Computed values

* monoclinic FrMgSbTe₃ (P2₁/m): r2SCAN+rVV10 nearest neighbours (Mg–Te) 2.79 Å, nearest neighbours (Sb–Te) 2.85 Å, nearest neighbours (Fr–Te) 3.90 Å
* orthorhombic Cu-Al compound CuAl (Cmcm): r²SCAN nearest neighbours (Cu–Cu) 2.45 Å, nearest neighbours (Cu–Al) 2.50 Å
* hexagonal La-Cu-Zn compound LaCuZn (P-6m2): r²SCAN nearest neighbours (Cu–Zn) 2.58 Å, nearest neighbours (La–Zn) 3.19 Å
* YCuSnS3 (Pnma): r²SCAN nearest neighbours (Cu–S) 2.28 Å, nearest neighbours (Y–S) 2.68 Å, nearest neighbours (Sn–S) 2.72 Å
* orthorhombic Sc₂Se (scandium selenide) (Pnma): r²SCAN nearest neighbours (Sc–Se) 2.70 Å
* Hf2RuIn (P4/mmm): r²SCAN nearest neighbours (Hf–Ru) 2.77 Å, nearest neighbours (In–In) 3.14 Å
* tetragonal Pd₆GaSb (palladium gallium antimonide) (P4/mmm): r²SCAN nearest neighbours (Pd–Ga) 2.75 Å, nearest neighbours (Pd–Pd) 2.75 Å, nearest neighbours (Pd–Sb) 2.80 Å
* Cs2AgAmBr6 (Fm-3m): r2SCAN+rVV10 nearest neighbours (Ag–Br) 2.80 Å, nearest neighbours (Am–Br) 2.84 Å, nearest neighbours (Cs–Br) 3.98 Å
* RbBa2ReO6 (P21/c): r²SCAN nearest neighbours (Re–O) 1.88 Å, nearest neighbours (Ba–O) 2.62 Å, nearest neighbours (Rb–O) 2.71 Å
* orthorhombic Ca-In-Bi compound CaInBi (Pnma): r2SCAN+rVV10 nearest neighbours (In–Bi) 2.96 Å, nearest neighbours (Ca–In) 3.27 Å
* trigonal CsKPaCl₆ (cesium potassium protactinium chloride) (P-31c): r2SCAN+rVV10 nearest neighbours (Pa–Cl) 2.65 Å, nearest neighbours (K–Cl) 3.16 Å, nearest neighbours (Cs–Cl) 3.49 Å
* Rb2MgBr4 (I4/mmm): r2SCAN+rVV10 nearest neighbours (Mg–Br) 2.63 Å, nearest neighbours (Rb–Br) 3.37 Å
* trigonal Rb₂CrAgH₆ (rubidium chromium silver hydride) (P-3m1): r²SCAN nearest neighbours (Cr–H) 1.76 Å, nearest neighbours (Ag–H) 2.11 Å, nearest neighbours (Rb–H) 3.03 Å
* orthorhombic Y-Zn-Ga compound YZn₆Ga₆ (Immm): r²SCAN nearest neighbours (Ga–Ga) 2.54 Å, nearest neighbours (Zn–Ga) 2.60 Å, nearest neighbours (Zn–Zn) 2.63 Å, nearest neighbours (Y–Ga) 3.07 Å
* triclinic MgNiP₂O₇ (P-1): r2SCAN+U nearest neighbours (P–O) 1.50 Å, nearest neighbours (Ni–O) 1.96 Å, nearest neighbours (Mg–O) 2.01 Å
* monoclinic Na₂In₂GeS₆ (Cc): r2SCAN+rVV10 nearest neighbours (Ge–S) 2.21 Å, nearest neighbours (In–S) 2.45 Å, nearest neighbours (Na–S) 2.74 Å
* VCo2Ni (R-3m): r²SCAN nearest neighbours (V–Co) 2.41 Å, nearest neighbours (Co–Ni) 2.47 Å, nearest neighbours (V–Ni) 2.49 Å
* orthorhombic Ca-Pt-Sn compound CaPt₂Sn₄ (Pnma): r²SCAN nearest neighbours (Pt–Sn) 2.73 Å, nearest neighbours (Ca–Sn) 3.21 Å
* monoclinic KAgMoBr₆ (potassium silver molybdenum bromide) (C2/c): r2SCAN+U+rVV10 nearest neighbours (Mo–Br) 2.58 Å, nearest neighbours (Ag–Br) 2.64 Å, nearest neighbours (K–Br) 3.18 Å
* C10H10N8 (P21/c): r2SCAN+rVV10 nearest neighbours (H–N) 1.01 Å, nearest neighbours (C–H) 1.09 Å, nearest neighbours (C–N) 1.32 Å
* Sr2YAu4Ga3 (P-4m2): r²SCAN nearest neighbours (Au–Ga) 2.54 Å, nearest neighbours (Y–Au) 2.87 Å, nearest neighbours (Sr–Au) 3.40 Å
* Mg6NiIn3 (Pnnm): r²SCAN nearest neighbours (Mg–Ni) 2.57 Å, nearest neighbours (Mg–In) 2.85 Å
* triclinic C₂₂H₂₄N₆O₁₂Zn₂ (P-1): r2SCAN+rVV10 nearest neighbours (H–O) 0.97 Å, nearest neighbours (H–C) 1.08 Å, nearest neighbours (C–O) 1.25 Å, nearest neighbours (N–C) 1.31 Å, nearest neighbours (C–C) 1.39 Å, nearest neighbours (Zn–O) 1.97 Å
* Ba8RhAu2In (P2/m): r²SCAN nearest neighbours (Ba–Rh) 3.03 Å, nearest neighbours (Ba–Au) 3.29 Å, nearest neighbours (Ba–In) 3.43 Å
* V3CrGa2C2 (P3m1): r²SCAN nearest neighbours (Cr–C) 1.99 Å, nearest neighbours (V–C) 2.01 Å, nearest neighbours (Cr–Ga) 2.68 Å, nearest neighbours (V–Ga) 2.69 Å
* trigonal NdPuSbI₂ (P3m1): r2SCAN+rVV10 nearest neighbours (Nd–Sb) 3.12 Å, nearest neighbours (Pu–Sb) 3.12 Å, nearest neighbours (Pu–I) 3.21 Å, nearest neighbours (Nd–I) 3.23 Å
* monoclinic KMoO(P₂O₇) (P2₁/c): r2SCAN+U nearest neighbours (P–O) 1.48 Å, nearest neighbours (Mo–O) 1.68 Å, nearest neighbours (K–O) 2.60 Å
* triclinic Cs₂Sb₃O(PO₄)₃ (P-1): r²SCAN nearest neighbours (P–O) 1.50 Å, nearest neighbours (Sb–O) 1.96 Å, nearest neighbours (Cs–O) 3.01 Å
* tetragonal NaLi₂PS₄ (I-42m): r²SCAN nearest neighbours (P–S) 2.05 Å, nearest neighbours (Li–S) 2.44 Å, nearest neighbours (Na–S) 2.97 Å
* Cs3AgF5 (P4/mbm): r²SCAN nearest neighbours (Ag–F) 2.06 Å, nearest neighbours (Cs–F) 2.89 Å
* orthorhombic NaCd₂ZnF₈ (sodium cadmium zinc fluoride) (Cmmm): r²SCAN nearest neighbours (Zn–F) 1.91 Å, nearest neighbours (Na–F) 2.18 Å, nearest neighbours (Cd–F) 2.19 Å
* monoclinic Ti-Au-Zn compound TiAu₃Zn (C2/m): r²SCAN nearest neighbours (Au–Zn) 2.68 Å, nearest neighbours (Ti–Au) 2.78 Å